Computed values

r²SCAN with independent particles and HSE06's gap, where absorption reaches 1 per μm predicts that Pb3ZnNb2O9 [#8] (gap: HSE06, wavelength: 589, thickness: 500) (remark: by direct transitions alone, 0.53 eV above the indirect gap) has a photon energy at α = 1 × 10⁴ cm⁻¹ of 3.99 eV.
r²SCAN with independent particles and HSE06's gap, where absorption reaches 1 per μm gives BaGa2SiS6 [#1] (remark: by direct transitions alone, 0.47 eV above the indirect gap) a photon energy at α = 1 × 10⁴ cm⁻¹ of 4.31 eV.
r²SCAN with independent particles and r²SCANh's gap, where absorption reaches 1 per μm predicts that KInO2 [#166] (gap: own, wavelength: 589, thickness: 500) (remark: by direct transitions alone, 0.41 eV above the indirect gap) has a photon energy at α = 1 × 10⁴ cm⁻¹ of 4.09 eV.
r²SCAN with independent particles and HSE06's gap, where absorption reaches 1 per μm gives Sr2Mg3H10 [#12] (remark: by direct transitions alone, 0.50 eV above the indirect gap) a photon energy at α = 1 × 10⁴ cm⁻¹ of 4.37 eV.
r²SCAN with independent particles and r²SCANh's gap, where absorption reaches 1 per μm predicts that RbPbIO6 [P6322] (gap: own, wavelength: 589, thickness: 500) (remark: by direct transitions alone, 0.86 eV above the indirect gap) has a photon energy at α = 1 × 10⁴ cm⁻¹ of 3.80 eV.
r²SCAN with independent particles and HSE06's gap, where absorption reaches 1 per μm predicts that Th3N4 [R-3m] (remark: by direct transitions alone, 0.74 eV above the indirect gap) has a photon energy at α = 1 × 10⁴ cm⁻¹ of 3.13 eV.
r²SCAN with independent particles and r²SCANh's gap, where absorption reaches 1 per μm gives wolframite-type ZnMoO4 (gap: own, wavelength: 589, thickness: 500) (remark: by direct transitions alone, 0.10 eV above the indirect gap) a photon energy at α = 1 × 10⁴ cm⁻¹ of 3.51 eV.
r²SCAN+U with independent particles and HSE06's gap, where absorption reaches 1 per μm gives Gd3CuO6 [#2] (gap: HSE06, wavelength: 589, thickness: 30) (remark: by direct transitions alone, 0.36 eV above the indirect gap) a photon energy at α = 1 × 10⁴ cm⁻¹ of 2.48 eV.
r²SCAN with independent particles and HSE06's gap, where absorption reaches 1 per μm predicts that elpasolite Rb2KGaF6 [Fm-3m] (remark: 0.39 eV above the gap) has a photon energy at α = 1 × 10⁴ cm⁻¹ of 8.85 eV.
r²SCAN with independent particles and HSE06's gap, where absorption reaches 1 per μm gives BaY2O4 [Pnma] (gap: HSE06, wavelength: 589, thickness: 500) (remark: 0.59 eV above the gap) a photon energy at α = 1 × 10⁴ cm⁻¹ of 5.45 eV.
r²SCAN with independent particles and r²SCANh's gap, where absorption reaches 1 per μm predicts that Ag2HgGeTeS3 [#8] (gap: own, wavelength: 2000, thickness: 500) (remark: by direct transitions alone, 0.24 eV above the indirect gap) has a photon energy at α = 1 × 10⁴ cm⁻¹ of 1.04 eV.
r²SCAN+U with independent particles and r²SCAN+U's gap, where absorption reaches 1 per μm gives RaV13O18 [#1] (gap: own, wavelength: 227, thickness: 500) a photon energy at α = 1 × 10⁴ cm⁻¹ of 0.79 eV.
r²SCAN+rVV10 with independent particles and HSE06's gap, where absorption reaches 1 per μm gives chalcopyrite MgSiP2 (remark: 0.89 eV above the gap) a photon energy at α = 1 × 10⁴ cm⁻¹ of 2.85 eV.
r²SCAN with independent particles and HSE06's gap, where absorption reaches 1 per μm gives CuGaI4 [#82] (remark: by direct transitions alone, 0.08 eV above the indirect gap) a photon energy at α = 1 × 10⁴ cm⁻¹ of 3.05 eV.
r²SCAN with independent particles and HSE06's gap, where absorption reaches 1 per μm predicts that Zn3BeS4 [#160] has a photon energy at α = 1 × 10⁴ cm⁻¹ of 3.79 eV.
r²SCAN+rVV10 with independent particles and HSE06's gap, where absorption reaches 1 per μm predicts that HfH2Te [#160] (gap: HSE06, wavelength: 1550, thickness: 500) (remark: by direct transitions alone, 0.53 eV above the indirect gap) has a photon energy at α = 1 × 10⁴ cm⁻¹ of 1.31 eV.
r²SCAN with independent particles and HSE06's gap, where absorption reaches 1 per μm gives NaAs [#19] (remark: by direct transitions alone, 0.09 eV above the indirect gap) a photon energy at α = 1 × 10⁴ cm⁻¹ of 1.23 eV.
r²SCAN with independent particles and r²SCANh's gap, where absorption reaches 1 per μm gives LiMgBN2 [#119] (gap: own, wavelength: 589, thickness: 500) (remark: by direct transitions alone, 1.05 eV above the indirect gap) a photon energy at α = 1 × 10⁴ cm⁻¹ of 4.72 eV.
r²SCAN+rVV10 with independent particles and HSE06's gap, where absorption reaches 1 per μm gives stannite Cu2ZnSiTe4 [I-42m] (remark: by direct transitions alone, 0.19 eV above the indirect gap) a photon energy at α = 1 × 10⁴ cm⁻¹ of 1.22 eV.
r²SCAN with independent particles and HSE06's gap, where absorption reaches 1 per μm predicts that Ga4Al2O9 [#165] (remark: by direct transitions alone, 0.17 eV above the indirect gap) has a photon energy at α = 1 × 10⁴ cm⁻¹ of 5.75 eV.
r²SCAN with independent particles and HSE06's gap, where absorption reaches 1 per μm gives ScGaO3 [#12] (gap: HSE06, wavelength: 589, thickness: 500) a photon energy at α = 1 × 10⁴ cm⁻¹ of 5.40 eV.
r²SCAN with independent particles and HSE06's gap, where absorption reaches 1 per μm gives Bi2O2Se [I4/mmm] (remark: by direct transitions alone, 1.07 eV above the indirect gap) a photon energy at α = 1 × 10⁴ cm⁻¹ of 2.21 eV.
r²SCAN with independent particles and HSE06's gap, where absorption reaches 1 per μm predicts that Th2S3-type Ti2O3 [#62] (remark: by direct transitions alone, 0.17 eV above the indirect gap) has a photon energy at α = 1 × 10⁴ cm⁻¹ of 1.06 eV.
r²SCAN with independent particles and HSE06's gap, where absorption reaches 1 per μm predicts that Sr2CdP2 [Cmc21] has a photon energy at α = 1 × 10⁴ cm⁻¹ of 1.83 eV.
r²SCAN with independent particles and r²SCANh's gap, where absorption reaches 1 per μm predicts that Cu2HgGeSeS3 [#8] (gap: own, wavelength: 589, thickness: 500) has a photon energy at α = 1 × 10⁴ cm⁻¹ of 0.88 eV.
r²SCAN+U with independent particles and HSE06's gap, where absorption reaches 1 per μm predicts that V3MoO6 [#146] (gap: HSE06, wavelength: 589, thickness: 50) (remark: by direct transitions alone, 0.21 eV above the indirect gap) has a photon energy at α = 1 × 10⁴ cm⁻¹ of 2.14 eV.
r²SCAN+U with independent particles and r²SCAN+U's gap, where absorption reaches 1 per μm predicts that BaFe2O4 [#36] has a photon energy at α = 1 × 10⁴ cm⁻¹ of 3.59 eV.
r²SCAN with independent particles and HSE06's gap, where absorption reaches 1 per μm predicts that Gd3InO6 [#206] (gap: HSE06, wavelength: 589, thickness: 500) (remark: by direct transitions alone, 0.11 eV above the indirect gap) has a photon energy at α = 1 × 10⁴ cm⁻¹ of 3.76 eV.
r²SCAN with independent particles and HSE06's gap, where absorption reaches 1 per μm gives BaCd2P2 [P-3m1] a photon energy at α = 1 × 10⁴ cm⁻¹ of 1.55 eV.
r²SCAN+rVV10 with independent particles and HSE06's gap, where absorption reaches 1 per μm predicts that CdAl12O19 [#194] (gap: HSE06, wavelength: 589, thickness: 500) (remark: 0.64 eV above the gap) has a photon energy at α = 1 × 10⁴ cm⁻¹ of 4.44 eV.
r²SCAN+U with independent particles and r²SCAN+U's gap, where absorption reaches 1 per μm predicts that orthorhombic Gd2TiO5 (remark: by direct transitions alone, 0.18 eV above the indirect gap) has a photon energy at α = 1 × 10⁴ cm⁻¹ of 4.11 eV.
r²SCAN+U with independent particles and r²SCAN+U's gap, where absorption reaches 1 per μm predicts that Ni2GeO4 [#227] (gap: own, wavelength: 413, thickness: 200) (remark: 0.94 eV above the gap) has a photon energy at α = 1 × 10⁴ cm⁻¹ of 3.76 eV.